DFT results

At the r²SCAN+rVV10//rev-vdW-DF2 level, the reaction Ir(cyclo[C(CHCH3)CHCHCHCH])* → Ir* + cyclo[C(CHCH3)CHCHCHCH]* on Si-terminated IrSi(011) (axes b < a < c) (remark: the same calculation in rev-vdW-DF2 missed its lab check; the saddle is mainly another motion than the bond's breaking) shows an activation barrier from the adsorbed reactant of 1.96 eV. According to r²SCAN+rVV10//rev-vdW-DF2, MoI_ads → Mo_ads + I_ads on the (110) surface of molybdenum (remark: the same calculation in rev-vdW-DF2 missed its lab check) has an activation barrier from the adsorbed reactant of 0.18 eV. At the r²SCAN+rVV10//rev-vdW-DF2 level, the reaction HCHO* → HCO* + H* on Si-terminated tetragonal MoSi2(112) (remark: the same calculation in rev-vdW-DF2 missed its lab check) shows an activation barrier from the adsorbed reactant of 1.24 eV and an energy of the transition state relative to the gas-phase reactant of -0.78 eV. At the r²SCAN+rVV10//rev-vdW-DF2 level, the reaction SiCl2OH* → SiCl2* + OH* on Ru/Si-terminated CsCl-type RuSi(110) (remark: the same calculation in rev-vdW-DF2 missed its lab check) shows an activation barrier from the adsorbed reactant of 1.15 eV. At the rev-vdW-DF2 level, the reaction AlH(iPr-amd)* → Al(iPr-amd)* + H* on Co(0001) (iPr-amd: N,N'-diisopropylacetamidinate) (remark: this method missed its lab check) shows an activation barrier from the adsorbed reactant of 0.20 eV. At the optB88-vdW//rev-vdW-DF2 level, the reaction Ru(CH2CHCHCH2)(PhEt)* → Ru(PhEt)* + CH2CHCHCH2* on Ru(0001) precovered with 10.1 H per nm² (1.59 nm² cell, PhEt: ethylbenzene) (remark: the same calculation in rev-vdW-DF2 missed its lab check on clean surfaces' barriers; the barrier may be far too high, as the path may not begin at the reactant's lowest pose; the search may have missed a lower arrangement of the layer; the saddle is mainly another motion than the bond's breaking) shows an activation barrier from the adsorbed reactant of 1.50 eV, an energy of the transition state relative to the gas-phase reactant of -1.25 eV and an energy of the transition state less that on the clean surface, both relative to the gas of 1.41 eV. According to RPBE//rev-vdW-DF2, Al(N(CH3)2)F* → AlF* + N(CH3)2* on the Al-terminated Al3Ti(110) surface has an activation barrier from the adsorbed reactant of 0.90 eV. At the rev-vdW-DF2 level, the reaction SiH2Cl2* → SiH2Cl* + Cl* on Rh(211) (remark: this method missed its lab check; it probably has a faster way to split; the saddle is mainly another motion than the bond's breaking; further bonds break past the saddle) shows an activation barrier from the adsorbed reactant of 0.04 eV and an energy of the transition state relative to the gas-phase reactant of -0.84 eV. According to optB88-vdW//rev-vdW-DF2, the fragmentation of surface-bound Mo((CH3)3CN)(NH) into Mo(NH) and (CH3)3CN adsorbates on Mo/N-terminated beta-Mo2N(001) (remark: the same calculation in rev-vdW-DF2 missed its lab check; the program warned about an electronic state; only an estimate, as no saddle converged) has an activation barrier from the adsorbed reactant of 1.40 eV. At the rev-vdW-DF2 level, Ir(CF3C(O)CC(CF3)O)(CO)2(ads) → Ir(CO)2(ads) + CF3C(O)CC(CF3)O(ads) on Ir(111) (remark: this method missed its lab check; the barrier may be far too high, as the path may not begin at the reactant's lowest pose) shows an activation barrier from the adsorbed reactant of 0.50 eV. According to optB88-vdW//rev-vdW-DF2, the reaction N2* → 2 N* on Al-terminated γ-TiAl(110) (remark: the same calculation in rev-vdW-DF2 missed its lab check) has an activation barrier from the adsorbed reactant of 0.27 eV and an energy of the transition state relative to the gas-phase reactant of -1.01 eV. At the optB88-vdW//rev-vdW-DF2 level, the reaction Ti(NH2)CpCl2* → TiCp(NH)Cl2* + H* on N/Ti-terminated TiN(100) (remark: the same calculation in rev-vdW-DF2 missed its lab check; further bonds break past the saddle) shows an activation barrier from the adsorbed reactant of 1.25 eV. According to r²SCAN+rVV10//rev-vdW-DF2, the surface reaction NH3_ads → NH2_ads + H_ads on RhAl(110), Al/Rh termination (remark: the same calculation in rev-vdW-DF2 missed its lab check) has an activation barrier from the adsorbed reactant of 1.28 eV and an energy of the transition state relative to the gas-phase reactant of 0.27 eV. According to RPBE//rev-vdW-DF2, SiH3OC(CH3)(CHC(CH3)(O))* → acac* + SiH3* on Co/Si-terminated CoSi2(110) (acac: acetylacetonate) (remark: a lower, chelated state may have been missed; it probably has a faster way to split) has an activation barrier from the adsorbed reactant of 1.11 eV. At the optB88-vdW//rev-vdW-DF2 level, the reaction AlCl2I* → AlCl2* + I* on Al-terminated θ-CuAl2(001) (remark: the same calculation in rev-vdW-DF2 missed its lab check) shows an activation barrier from the adsorbed reactant of 0.32 eV and an energy of the transition state relative to the gas-phase reactant of -1.77 eV. At the r²SCAN+rVV10//rev-vdW-DF2 level, the surface reaction CH2NH_ads → CHNH_ads + H_ads on HfN(100), Hf/N termination (remark: the same calculation in rev-vdW-DF2 missed its lab check; the program warned about an electronic state) shows an activation barrier from the adsorbed reactant of 0.75 eV and an energy of the transition state relative to the gas-phase reactant of -1.70 eV. According to r²SCAN+rVV10//rev-vdW-DF2, the elementary step Si3H8* + * → SiH3SiHSiH3* + H* on TaSi2(10-12) with Si termination (remark: the same calculation in rev-vdW-DF2 missed its lab check; the barrier may be too low, as DFT didn't follow the whole path; it probably has a faster way to split) has an activation barrier from the adsorbed reactant of 0.29 eV and an energy of the transition state relative to the gas-phase reactant of -0.94 eV. According to rev-vdW-DF2, the reaction SiH4* → SiH3* + H* on Si-terminated ZrSi2(021) (axes c < a < b) (remark: this method missed its lab check; DFT didn't follow the whole path) has an activation barrier from the adsorbed reactant of 0.17 eV and an energy of the transition state relative to the gas-phase reactant of -0.18 eV. According to RPBE//rev-vdW-DF2, the H-transfer step from adsorbed CH3C(CH2)CH3 to the W(110) surface, CH3C(CH2)CH3* → CH3C(CH2)CH2* + H* has an activation barrier from the adsorbed reactant of 0.58 eV and an energy of the transition state relative to the gas-phase reactant of 0.08 eV. At the r²SCAN+rVV10//rev-vdW-DF2 level, the reaction COH* → OH* + C* on Ni/Si-terminated NiSi(010) (axes b < a < c) (remark: the same calculation in rev-vdW-DF2 missed its lab check) shows an activation barrier from the adsorbed reactant of 0.36 eV. According to r²SCAN+rVV10//rev-vdW-DF2, I atom transfer from adsorbed SiI3CH3 to the Si-terminated (112) surface of tetragonal WSi2, leaving SiI2CH3* (remark: the same calculation in rev-vdW-DF2 missed its lab check) has an activation barrier from the adsorbed reactant of 0.43 eV and an energy of the transition state relative to the gas-phase reactant of -0.37 eV. According to r²SCAN+rVV10//rev-vdW-DF2, dissociation of adsorbed HN(CH3)2 into adsorbed N(CH3)2 and an adsorbed H atom on Ni-terminated δ-Ni2Si(100) (axes b < a < c) (remark: the same calculation in rev-vdW-DF2 missed its lab check) has an activation barrier from the adsorbed reactant of 1.53 eV and an energy of the transition state relative to the gas-phase reactant of -0.17 eV. According to optB88-vdW//rev-vdW-DF2, the reaction SiH2OH* → SiHOH* + H* on Si-terminated Mo3Si(110) (remark: the same calculation in rev-vdW-DF2 missed its lab check; the top lies below the separated reactants or products) has an activation barrier from the adsorbed reactant of 0.09 eV. According to rev-vdW-DF2, decomposition of adsorbed SiCl2CH3 to adsorbed CH3 and adsorbed SiCl2 on Co/Si-terminated CoSi(100) (remark: this method missed its lab check) has an activation barrier from the adsorbed reactant of 0.93 eV. At the r²SCAN+rVV10//rev-vdW-DF2 level, cleavage of iodine from surface-bound TiI2, with TiI and I both staying adsorbed, on C54-TiSi2(111) terminated by silicon (remark: the same calculation in rev-vdW-DF2 missed its lab check) shows an activation barrier from the adsorbed reactant of 0.26 eV. At the rev-vdW-DF2 level, dissociation of H from adsorbed AlH2(N(CH3)2), leaving AlH(N(CH3)2)* with H* also adsorbed, on the Al-terminated (110) facet of Al3Ta (remark: this method missed its lab check; the top lies below the separated reactants or products) shows an activation barrier from the adsorbed reactant of 0.49 eV and an energy of the transition state relative to the gas-phase reactant of -1.97 eV. At the RPBE//rev-vdW-DF2 level, the dissociation of SiI2OCH(CH2N(CH3)2)(CH3)* into dmap* and SiI2* on the Si-terminated NiSi2(111) surface (dmap: 1-dimethylamino-2-propoxide) (remark: the saddle has no imaginary mode on a rigid slab; a reactant or product has no intact minimum) shows an activation barrier from the adsorbed reactant of 0.70 eV. According to optB88-vdW//rev-vdW-DF2, the surface reaction CH3CHCH2_ads → CH2CHCH2_ads + H_ads on NiAl(110), Al/Ni termination (remark: the same calculation in rev-vdW-DF2 missed its lab check) has an activation barrier from the adsorbed reactant of 1.06 eV and an energy of the transition state relative to the gas-phase reactant of 0.68 eV. At the rev-vdW-DF2 level, decomposition of adsorbed Al(CH2CHCH2)(C2H5) to adsorbed Al(CH2CHCH2) and adsorbed C2H5 on Al/Co-terminated CoAl(110) (remark: this method missed its lab check) shows an activation barrier from the adsorbed reactant of 1.01 eV. At the optB88-vdW//rev-vdW-DF2 level, the reaction SiN(C(CH3)(NCH(CH3)2))(CH(CH3)2)* → iPr-amd* + Si* on Cu(111) (iPr-amd: N,N'-diisopropylacetamidinate) (remark: the same calculation in rev-vdW-DF2 missed its lab check) shows an activation barrier from the adsorbed reactant of 0.83 eV. According to RPBE//rev-vdW-DF2, Al–Cl bond cleavage in Al(N(CH3)2)2Cl* to give Al(N(CH3)2)2* and Cl* on the Al-terminated (100) surface of RuAl has an activation barrier from the adsorbed reactant of 0.57 eV and an energy of the transition state relative to the gas-phase reactant of -1.02 eV. According to rev-vdW-DF2, Ta(NH)F3* → TaF3* + NH* on TaN(10-11) (ε phase, N-term.) (remark: this method missed its lab check; the saddle has no imaginary mode on a rigid slab) has an activation barrier from the adsorbed reactant of 0.68 eV.